{"formula": "LiBeAs", "sg": "P4/nmm", "case": "Se substituting for As, 1 in 8", "xc": "mBJ", "remark": "doubtful", "net spin moment of the cell [μB]": 0.035, "largest spin moment on one atom [μB]": 0.001}
{"formula": "α-trisilicon tetranitride", "sg": "P31c, trigonal", "case": "substitutional O on the N site (O_N) (site 1 of 4), 1/16 substitution", "xc": "GGA-PBEsol", "net spin moment of the cell [μB]": 1, "largest spin moment on one atom [μB]": 0.106}
{"formula": "molybdic anhydride-II", "case": "substitutional Ta on the Mo site (Ta_Mo), 1/8 substitution", "xc": "LDA+U", "net spin moment of the cell [μB]": 1, "largest spin moment on one atom [μB]": 0.552}
{"formula": "GaSb (gallium(III) antimonide)", "case": "neutral Sb on the Ga site (Sb_Ga), 32-atom host supercell", "xc": "GGA-PBEsol", "remark": "doubtful", "net spin moment of the cell [μB]": 0.500, "largest spin moment on one atom [μB]": 0.039}
{"formula": "Al₂HgS₄", "sg": "I4₁/amd, tetragonal", "case": "substitutional Tl on the Hg site (Tl_Hg), 1/4 substitution", "xc": "PBE+D3", "remark": "doubtful", "net spin moment of the cell [μB]": 0.079, "largest spin moment on one atom [μB]": 0.013}
{"formula": "ordered Sn₀.₅Si₀.₅O₂", "sg": "C222₁, orthorhombic", "case": "substitutional N on the O site (N_O) (site 1 of 2), 1/16 substitution", "xc": "r²SCAN", "net spin moment of the cell [μB]": 1, "largest spin moment on one atom [μB]": 0.586}
{"formula": "GaS (gallium monosulfide)", "sg": "R-3m, rhombohedral", "case": "substitutional C on the Ga site (C_Ga), 7.14% C-doped", "xc": "LDA", "remark": "doubtful: the moment doesn't fit the electron count, so bands are partly filled on this k-mesh", "net spin moment of the cell [μB]": 0.851, "largest spin moment on one atom [μB]": 0.099}
{"formula": "HfSiC₂", "sg": "R3m, rhombohedral", "case": "substitutional Sb on the Si site (Sb_Si), (0001) biaxial strain ε∥ = +2.25% (ordered-cell indexing), 1 of 7 sublattice sites", "xc": "GGA-PBE", "remark": "doubtful", "net spin moment of the cell [μB]": 0.997}
{"formula": "WMo3S5Se3", "sg": "Pm", "case": "Fe substituting for Mo (next to 5 S and 1 Se), 1 in 6", "xc": "r2SCAN+D3(BJ)", "net spin moment of the cell [μB]": 2.002, "largest spin moment on one atom [μB]": 2.381}
{"formula": "WSSe", "case": "substitutional Sb on the S site (Sb_S) in a sheet, 1/12 substitution", "xc": "GGA-PBE", "remark": "doubtful: the moment doesn't fit the electron count, so bands are partly filled on this k-mesh", "net spin moment of the cell [μB]": 0.563, "largest spin moment on one atom [μB]": 0.065}
{"formula": "ordered Na₀.₅Li₀.₅NbO₃", "sg": "R3, rhombohedral", "case": "neutral Nb self-interstitial (Nbᵢ), 40-atom host supercell", "xc": "LDA", "net spin moment of the cell [μB]": 1, "largest spin moment on one atom [μB]": 0.202}
{"formula": "ordered GaP₀.₇₅As₀.₂₅", "sg": "Amm2, orthorhombic", "case": "neutral Ga vacancy (V_Ga) (next to 4 P), 32-atom host supercell", "xc": "WC", "remark": "doubtful: the moment doesn't fit the electron count, so bands are partly filled on this k-mesh", "net spin moment of the cell [μB]": 1.246, "largest spin moment on one atom [μB]": 0.304}